Task: estimate the HSEsol result for the monoclinic LaHS2 (100) surface in P21/m (15.6 Å thin film).
Answer: computed smallest direct gap 3.594 eV

Q: What does HSE06 give for tetragonal LaY2Cu intermetallic in P4/mmm?
A: The computed band gap is 0.00 eV.

Task: estimate the PBEsol result for the (100) face of monoclinic Pd4CuIn intermetallic in C2/m (12.5 Å thin film).
Answer: surface energy 1.80 J/m2

Task: estimate the PBEsol result for rhombohedral CuGeAsS in R3m.
Answer: bulk modulus 78 GPa

Task: estimate the DD-r2SCANH result for the point defect V_Tl^{0} in monoclinic potassium thallium indium oxide (K2TlInO4) in P2/m (supercell of 32 atoms).
Answer: computed widest gap near the Fermi level 1.306 eV, computed gap between filled and empty levels 0.645 eV, net spin moment of the cell 3 μB and largest spin moment on one atom 0.874 μB

Task: estimate the HSE06 result for the (100) face of orthorhombic potassium palladium hydride (KPdH) in Cmcm (5.4 Å thin film).
Answer: distance between the film's outermost nuclei 2.787 Å and shortest distance between two atoms 1.726 Å

Task: estimate the WC result for the (100) face of tetragonal ScPt2Zn intermetallic in I-4m2 (3.8 Å thin film).
Answer: density of states within about 0.2 eV of the Fermi level 0.496 states/eV per atom

Q: What does r²SCAN give for rhombohedral V4Mo intermetallic in R-3m?
A: The lattice constant a is 4.255 Å, the lattice constant c is 13.10 Å, the density is 7.269 g/cm³, the mean distance to the nearest neighbour is 2.580 Å and the shortest distance between two atoms is 2.563 Å.

Task: estimate the HSE06 result for orthorhombic Co3Ni5 intermetallic in Cmmm.
Answer: formation energy -0.13 eV/atom

Q: What does PBEsol give for a (100) slab of TaGeSb (thickness t ≈ 7 Å (ordered-cell indices), V substitution at the outermost Ta sites)?
A: The magnetic moment is 0.27 μB/atom.

Q: What does HSE06 give for the hexagonal ZrO (10-10) surface in P-62m (7.6 Å thin film) (remark: doubtful: it includes the strain energy of another functional's geometry)?
A: The surface energy is 2.48 J/m2.

Q: What does r²SCAN give for Sc3Cu4Si2 in P-62m?
A: The lattice constant a is 6.385 Å, the lattice constant c is 3.925 Å, the density is 5.334 g/cm³, the mean distance to the nearest neighbour is 2.523 Å and the shortest distance between two atoms is 2.459 Å.

Q: What does MS-PBEl give for a (010) slab of Au3In2Sn intermetallic (thickness t ≈ 8 Å (ordered-cell indices), Bi substitution at the outermost In sites)?
A: The work function is 4.02 eV.

Task: estimate the r2SCAN+D3(BJ)-ATM result for a neutral Nb vacancy (site 1 of 2) in SnHfNb2S8 in P2/m (24-atom cell, from the pure elements) (remark: doubtful: the cell, or its vacuum, may be too small for this result).
Answer: formation energy 4.84 eV

Task: estimate the BEEF-vdW result for the point defect Pb_Ge (site 2 of 3) in orthorhombic calcium platinum nickel germanide (Ca2Pt3NiGe4) in C222 (on 1 of 12 sublattice sites) (remark: doubtful: it includes the strain energy of another functional's geometry).
Answer: substitution energy 1.04 eV

Task: estimate the r2SCANh result for the point defect Ag_Mg in tetragonal MgCd3Po4 in I-42m (on 1 of 4 sublattice sites).
Answer: computed widest gap near the Fermi level 0.245 eV and largest spin moment on one atom 0.049 μB